Calculated properties

At the r²SCAN + T-matrix and Boltzmann transport level, Zr replacing Mg in magnesium monoxide (q = +1, S = 1/2, n$_{def}$ = 1 × 10²⁰ cm⁻³, no scattering by free electrons or holes) (remark: this method missed its lab check on dopants that give free carriers; the defect's scattering is probably a little low; leaves out scattering by the defect's spin or reorientation) shows a κ$_{lat}$ at 300 K with boundary scattering (L = 20 nm) of 15.9 W/mK, a κ$_{lat}$ at 300 K with boundary scattering (L = 100 nm) of 23.7 W/mK and a κ$_{lat}$ at 300 K with boundary scattering (L = 1000 nm) of 31.1 W/mK.
According to r²SCAN + T-matrix and Boltzmann transport, W replacing Ga in β-gallium sesquioxide (octahedrally coordinated Ga site, +2 charge state, spin with 1 unpaired electron, without carrier scattering, 1e20 cm⁻³ defects, axis convention b < c < a) (remark: this method missed its lab check on dopants that give free carriers; the defect's scattering is probably a little low; leaves out scattering by the defect's spin or reorientation) has a κ$_{L}$ along a at 300 K of 11.3 W/mK, a κ$_{L}$ along b at 300 K of 17.5 W/mK and a lattice thermal conductivity perpendicular to the ab plane at 300 K of 14.3 W/mK.
According to r²SCAN + T-matrix and Boltzmann transport, interstitial Li in rutile SnO2 (space group P42/mnm) (charge +1, no free-carrier scattering, 1e20 defects/cm³, averaged over directions) (remark: this method missed its lab check on dopants that give free carriers; the defect's scattering is probably a little low) has a LTC at 300 K with the defect modelled as massless and altering only the interatomic force constants of 40.2 W/mK.
At the HSE06 (partly with r²SCAN force constants) + T-matrix and Boltzmann transport level, W replacing Ga in gallium mononitride (charge state +1, 2 unpaired electrons, free-carrier scattering neglected, defect concentration 1 × 10²⁰ cm⁻³, directionally averaged) (remark: the same calculation in r2SCAN missed its lab check on dopants that give free carriers; leaves out scattering by the defect's spin or reorientation; from a small supercell, whose images affect the defect strongly) shows a LTC at 300 K with the defect modelled solely by its mass difference ΔM of 116 W/mK.
According to HSE06 (partly with r²SCAN force constants) + T-matrix and Boltzmann transport, Ag replacing Ge in zinc-blende GeSi (space group F$\bar{4}$3m) (ordered model, q = -1, without phonon-carrier scattering) (remark: the same calculation in r2SCAN missed its lab check on dopants that give free carriers; rough, as its electronic state depends on the k-points; the real, disordered material conducts heat much less well; the force constants are rough) has a κ$_{ph}$ (T = 300 K, n$_{def}$ = 1 × 10¹⁷ cm⁻³) of 130 W/mK, a phononic thermal conductivity at 300 K with 1 × 10¹⁸ defects per cubic centimeter of 113 W/mK, a lattice thermal conductivity at 300 K for a defect concentration of 1 × 10¹⁹ cm⁻³ of 74.1 W/mK and a lattice thermal conductivity κ$_{L}$ (300 K, 1e20 defects/cm³) of 31.1 W/mK.
At the PBEsol (partly with r²SCAN force constants) + T-matrix and Boltzmann transport level, Re replacing C in 4H-carborundum (space group P6$_{3}$mc) (4H polytype, C k site, charge state +3, Re relaxed off-site, free-carrier scattering neglected, defect concentration 1×10²⁰ cm⁻³, directionally averaged) (remark: the same calculation in r2SCAN missed its lab check on dopants that give free carriers; the defect's scattering is probably a little low; from a small supercell, whose images affect the defect strongly) shows a LTC at 300 K with the defect modelled solely by changes in interatomic force constants of 195 W/mK.
At the PBEsol (partly with r²SCAN force constants) + T-matrix and Boltzmann transport level, Li replacing In in rhombohedral IGZO (space group R3m) (ordered approximant, net defect charge -2 e, 1×10²⁶ defects/m³, e-ph scattering omitted) (remark: the same calculation in r2SCAN missed its lab check on dopants that give free carriers; the defect's scattering is probably a little low; the real, disordered material conducts heat much less well; rough, as an atom is too loosely held to be harmonic) shows a κ$_{L}$ ∥ c at 300 K of 14.4 W/mK.
According to r²SCAN + T-matrix and Boltzmann transport, Ir replacing Si in β-trisilicon tetranitride (space group P6$_{3}$/m) (q = +1, without phonon-carrier scattering, orientational average) (remark: this method missed its lab check on dopants that give free carriers; the defect's scattering is probably a little low; this method makes the pure crystal's conductivity far too high) has a κ$_{ph}$ (T = 300 K, n$_{def}$ = 1 × 10¹⁷ cm⁻³) of 203 W/mK, a phononic thermal conductivity at 300 K with 1 × 10¹⁸ defects per cubic centimeter of 188 W/mK, a lattice thermal conductivity at 300 K for a defect concentration of 1 × 10¹⁹ cm⁻³ of 132 W/mK and a lattice thermal conductivity κ$_{L}$ (300 K, 1e20 defects/cm³) of 52.2 W/mK.
At the PBEsol (partly with r²SCAN force constants) + T-matrix and Boltzmann transport level, interstitial Mg in zinc-blende InAs (space group F-43m) (charge +2, no free-carrier scattering, 1e20 defects/cm³) (remark: the same calculation in r2SCAN missed its lab check on dopants that give free carriers; the defect's scattering is probably a little low; the host's gap nearly or wholly closes in this functional) shows a LTC at 300 K with the defect modelled as massless and altering only the interatomic force constants of 14.7 W/mK.
At the PBEsol (partly with r²SCAN force constants) + T-matrix and Boltzmann transport level, Ni replacing Al in aluminium arsenide (neutral defect with 3 unpaired electrons, concentration 1 × 10²⁰ cm⁻³) (remark: the same calculation in r2SCAN missed its lab check; leaves out scattering by the defect's spin or reorientation) shows a LTC at 300 K with the defect modelled solely by its mass difference ΔM of 57.3 W/mK and a LTC at 300 K with the defect modelled solely by changes in interatomic force constants of 54.3 W/mK.
At the r²SCAN + T-matrix and Boltzmann transport level, Sb replacing Se in zinc monoselenide (charge -1, defect conc. 1E20 cm-3, w/o free-carrier scattering) (remark: this method missed its lab check on dopants that give free carriers; the change in the bonds probably reaches beyond the atoms calculated) shows a LTC at 300 K with the defect modelled solely by its mass difference ΔM of 17.3 W/mK.
At the PBEsol (partly with r²SCAN force constants) + T-matrix and Boltzmann transport level, interstitial Ru in elemental silicon (charge-neutral, N↑ − N↓ = 2) (remark: the same calculation in r2SCAN missed its lab check; leaves out scattering by the defect's spin or reorientation; rough, as it's largely extrapolated to long waves; from a small supercell, whose images affect the defect strongly) shows a phonon heat conductivity for 1 × 10²¹ defects per cubic centimeter at 300 K of 20.2 W/mK.
At the HSE06 (partly with r²SCAN force constants) + T-matrix and Boltzmann transport level, Ru replacing Ga in gallium monophosphide (charge +1, defect conc. 1E20 cm-3, w/o free-carrier scattering) (remark: the same calculation in r2SCAN missed its lab check on dopants that give free carriers; the defect's scattering is probably a little low; from a small supercell, whose images affect the defect strongly) shows a LTC at 300 K with the defect modelled solely by changes in interatomic force constants of 86.9 W/mK.
According to PBEsol (partly with r²SCAN force constants) + T-matrix and Boltzmann transport, Cl on P's site in zinc-blende InP (space group F-43m) (neutral, Cl relaxed off the site, like an interstitial beside a vacancy) (remark: the same calculation in r2SCAN missed its lab check; rough, as an atom is too loosely held to be harmonic) has a κ$_{ph}$ (T = 300 K, n$_{def}$ = 1 × 10¹⁷ cm⁻³) of 50.1 W/mK, a phononic thermal conductivity at 300 K with 1 × 10¹⁸ defects per cubic centimeter of 44.0 W/mK, a lattice thermal conductivity at 300 K for a defect concentration of 1 × 10¹⁹ cm⁻³ of 27.7 W/mK and a lattice thermal conductivity κ$_{L}$ (300 K, 1e20 defects/cm³) of 11.7 W/mK.
According to PBEsol (partly with r²SCAN force constants) + T-matrix and Boltzmann transport, P replacing Te in zinc telluride (defect charge -1, carrier-phonon scattering not included) (remark: the same calculation in r2SCAN missed its lab check on dopants that give free carriers; the defect's scattering is probably a little low) has a κ$_{ph}$ (T = 300 K, n$_{def}$ = 1 × 10¹⁷ cm⁻³) of 21.6 W/mK, a phononic thermal conductivity at 300 K with 1 × 10¹⁸ defects per cubic centimeter of 21.5 W/mK, a lattice thermal conductivity at 300 K for a defect concentration of 1 × 10¹⁹ cm⁻³ of 20.9 W/mK, a lattice thermal conductivity κ$_{L}$ (300 K, 1e20 defects/cm³) of 16.7 W/mK and a phonon heat conductivity for 1 × 10²¹ defects per cubic centimeter at 300 K of 7.22 W/mK.
At the r²SCAN + T-matrix and Boltzmann transport level, Ta replacing In in indium mononitride (q = +2, defect density 1×10²⁰ cm⁻³, without phonon-carrier scattering, orientational average) (remark: this method missed its lab check on dopants that give free carriers; the defect's scattering is probably a little low) shows a LTC at 300 K with the defect modelled solely by changes in interatomic force constants of 71.2 W/mK.
According to r²SCAN + T-matrix and Boltzmann transport, an I substitutional in germanium (charge +1, defect conc. 1E20 cm-3, w/o free-carrier scattering) (remark: this method missed its lab check on dopants that give free carriers; rough, as its electronic state depends on the k-points; sensitive to a small gap between the defect's levels) has a LTC at 300 K with the defect modelled solely by its mass difference ΔM of 51.4 W/mK and a LTC at 300 K with the defect modelled solely by changes in interatomic force constants of 28.1 W/mK.
According to r²SCAN + T-matrix and Boltzmann transport, Cl replacing As in cubic boron monoarsenide (defect charge +2, carrier-phonon scattering not included) (remark: this method missed its lab check on dopants that give free carriers; rough, as it's largely extrapolated to long waves; rough, as an atom is too loosely held to be harmonic) has a phonon heat conductivity for 1 × 10²¹ defects per cubic centimeter at 300 K of 13.5 W/mK.
At the r²SCAN + T-matrix and Boltzmann transport level, Se replacing O in monoclinic hafnium(IV) oxide (space group P2$_{1}$/c) (3-fold coordinated O site, q = 0, Se off-center after relaxation, defect density 1e20 cm⁻³, orientational average) (remark: this method missed its lab check; the host's anharmonic force constants fit less well than usual) shows a LTC at 300 K with the defect modelled solely by its mass difference ΔM of 12.5 W/mK and a LTC at 300 K with the defect modelled solely by changes in interatomic force constants of 10.5 W/mK.
At the HSE06 (partly with r²SCAN force constants) + T-matrix and Boltzmann transport level, Cl replacing N in c-boron nitride (N$_{defect}$ = 1E+20 cm-3, zero defect charge) (remark: the same calculation in r2SCAN missed its lab check; from a small supercell, whose images affect the defect strongly) shows a κ$_{lat}$ at 300 K with boundary scattering (L = 20 nm) of 51.0 W/mK, a κ$_{lat}$ at 300 K with boundary scattering (L = 100 nm) of 113 W/mK and a κ$_{lat}$ at 300 K with boundary scattering (L = 1000 nm) of 212 W/mK.
According to PBEsol (partly with r²SCAN force constants) + T-matrix and Boltzmann transport, interstitial N in sapphire (aluminum(III) oxide) (charge +3, defect conc. 1E20 cm-3, w/o free-carrier scattering) (remark: the same calculation in r2SCAN missed its lab check on dopants that give free carriers; the defect's scattering is probably a little low) has a lattice thermal conductivity perpendicular to the c axis at 300 K of 26.2 W/mK and a κ$_{L}$ ∥ c at 300 K of 27.0 W/mK.
According to r²SCAN + T-matrix and Boltzmann transport, a Te substitutional in cubic carbon (space group Fd$\bar{3}$m) (q = +1, S = 1/2, n$_{def}$ = 1 × 10²⁰ cm⁻³, no scattering by free electrons or holes) (remark: this method missed its lab check on dopants that give free carriers; leaves out scattering by the defect's spin or reorientation) has a κ$_{lat}$ at 300 K with boundary scattering (L = 20 nm) of 57.9 W/mK, a κ$_{lat}$ at 300 K with boundary scattering (L = 100 nm) of 138 W/mK and a κ$_{lat}$ at 300 K with boundary scattering (L = 1000 nm) of 221 W/mK.